According to GGA-PBEsol, AlGa2LuO6 (R3, rhombohedral) has a mean electron mass of 0.32 electron masses.